Simulation summary

* AlIn4GaTe3Se3, atomically thin sheet: r²SCAN (remark: doubtful) ionization energy 5.71 eV
* In3GaAs4 (indium gallium arsenide) (P3m1, #156): GGA-PBEsol volume 26.9 Å³ per atom
* YGaN2 (yttrium gallium nitride) (R-3m, #166): MACE-MPA-0 (machine-learned potential) formation energy -0.79 eV per atom
* PtCu4Al2 (R3m): GGA-PBE density of states within about 0.2 eV of the Fermi level 0.333 states/eV per atom
* CdSn2ZnO4 (cadmium tin zinc oxide) (Imm2, #44), at 3 GPa: LDA electron effective mass 0.65 electron masses
* Hf5Al2C3 (R-3m), +1.5% biaxial strain in the (0001) plane: GGA-PBE density of states within about 0.2 eV of the Fermi level 0.267 states/eV per atom, energy relative to the unstrained cell 7.313 meV/atom, mean in-plane stress, positive in tension 5.048 GPa
* ScInN2 (scandium indium nitride) (P3m1, #156), -1.5% equibiaxial strain in (0001): GW (G0W0@PBE) calculated smallest direct gap 2.193 eV
* NbTa2C3 (niobium tantalum carbide) (P-62m, #189), at 10 GPa: r²SCAN+rVV10 density of states within about 0.2 eV of the Fermi level 0.761 states/eV per atom